[rev-vdW-DF2//r²SCAN+rVV10] α-AlF3(01-12) with one added AlF3 unit, reaction Al(HCOO)* + F* + HCOOH(g) → Al(HCOO)2* + HF(g) at the added Al atom (originally bonded to 5 F), 1.92 nm² cell (remark: not checked against measurements; a state may be metastable): ΔE_uptake of the ligand = -0.79 eV
[ωB97M-V//r²SCAN+rVV10] uncovered amorphous Al₂O₃ surface, reaction Al(CF3COO)2* + CF3COOH(g) → Al(CF3COO)3* + H* (on O) at a top Al atom (originally bonded to 3 O), 1.11 nm² cell (remark: not checked against measurements; crowded by its periodic images; one patch of a glass that a learned potential made): ΔE_uptake of the ligand = -1.87 eV
[HSE06-D3(BJ)//r²SCAN+rVV10] amorphous HfO2 with 6.7 F per nm², reaction HfI2* + F* + SiI4(g) → HfI3* + SiFI3(g) at a top Hf atom (originally bonded to 5 F and 1 O), 1.19 nm² cell (remark: not checked against measurements; a state may be metastable; one patch of a glass that a learned potential made; the surface is metastable, as it has a lower form): ΔE_uptake of the ligand = -0.21 eV